[hybrid DFT (HSE06)] ordered Mg0.5Zn0.5O (Pmc21, orthorhombic), O-site P, an ordered alloy, on the 2a site with 2 Mg + 2 Zn neighbours at a mean 1.98 Å (remark: a charge may not be stable; not checked against measurements): highest stable charge = 7 e
[DD-RSH-CAM] tellurantimony (diantimony tritelluride), Sb-site Nb (remark: a charge may not be stable; this method missed its lab check): highest stable charge = 1 e, lowest stable charge = 0.00 e
[hybrid DFT (HSE06)] YAG (yttrium aluminium garnet), Y-site Sc (remark: the carriers may be the host's own; a charge may not be stable): highest stable charge = 2 e, lowest stable charge = -1 e
[DD-RSH-CAM] rock-salt PbSe (Fm-3m), interstitial Cl (remark: a lower state may be missing; the guest may have taken a host atom's site; this method missed its lab check): highest stable charge = 1 e
[hybrid DFT (HSE06)] zircon (ZrSiO4), Zr-site Cr (remark: this method missed its lab check): highest stable charge = 1 e, lowest stable charge = -2 e
[r2SCAN with HSE06 band edges] ordered Hf0.5Zr0.5O2 (P-1, triclinic), Hf-site Si, an ordered alloy (remark: the carriers may be the host's own; a charge may not be stable; a further charge may be stable): highest stable charge = 3 e
[DD-RSH-CAM] Bi3SbTe6 (R-3m), interstitial Cu, an ordered alloy (remark: a lower state may be missing; this method missed its lab check): highest stable charge = 1 e, lowest stable charge = 0.00 e
[hybrid DFT (HSE06)] zinc-blende cadmium(II) telluride, Cd-site C: highest stable charge = 2 e, lowest stable charge = 0.00 e
[r2SCAN+rVV10 with HSE06 band edges] ordered GeSe0.25S0.75 (P-1, triclinic), interstitial Si, an ordered alloy (remark: a charge may not be stable; a lower state may be missing; a further charge may be stable): highest stable charge = 4 e
[hybrid DFT (HSE06)] zinc-blende ZnS, Zn-site Si: highest stable charge = 2 e, lowest stable charge = 0.00 e
[r2SCAN with HSE06 band edges] luzonite Ga0.75Al0.25As, As-site Br, an ordered alloy (remark: a further charge may be stable): highest stable charge = 2 e, lowest stable charge = 0.00 e
[r2SCAN with HSE06 band edges] ordered Ga0.75Al0.25P (P-43m, cubic), P-site B, an ordered alloy (remark: a further charge may be stable): highest stable charge = 0.00 e, lowest stable charge = -2 e
[r2SCAN+rVV10 with HSE06 band edges] orthorhombic diantimony trisulfide, interstitial P (remark: a lower state may be missing): highest stable charge = 5 e
[hybrid DFT (HSE06)] zinc-blende aluminium antimonide, Al-site Pt: highest stable charge = 1 e
[r2SCAN with HSE06 band edges] rutile germanium(IV) oxide, Ge-site Sc (remark: a further charge may be stable; this method missed its lab check): highest stable charge = 0.00 e, lowest stable charge = -1 e
[hybrid DFT (HSE06)] Ga7AlAs8 (F-43m), Pd on Al's site, an ordered alloy: highest stable charge = 1 e
[hybrid DFT (HSE06)] 2H-MoS2 (P63/mmc), interstitial Cr (remark: a lower state may be missing; a further charge may be stable; this method missed its lab check): highest stable charge = 2 e, lowest stable charge = 0.00 e
[DD-RSH-CAM] ordered In0.75Al0.25As (P-43m, cubic), In-site Pt, an ordered alloy: highest stable charge = 1 e, lowest stable charge = -1 e